gamma-silicon nitride [Fd-3m] was studied in GGA-PBEsol (remark: doubtful: it includes the strain energy of another functional's geometry), where its energy relative to the P63/m structure equals 70.78 meV/atom.

phenacite-type germanium nitride (initial structure: P63) was studied in revTPSS (remark: doubtful: it includes the strain energy of another functional's geometry), where its energy relative to the P63/m structure equals 0.03 meV/atom.

cubic Si<sub>3</sub>Sb<sub>4</sub> [Fd-3m] was studied in SevenNet-0 (machine-learned potential), where its energy relative to the P63/m structure equals -14.74 meV/atom.

Sn3As4 [Fd-3m] was studied in GGA-PBE, where its energy relative to the P63/m structure equals -18.40 meV/atom.

hexagonal SiP<sub>2</sub>O<sub>7</sub> (silicon pyrophosphate) [P6<sub>3</sub>/m] (initial structure: P63) was studied in GGA-PBEsol, where its energy relative to the P63/m structure equals 0.02 meV/atom.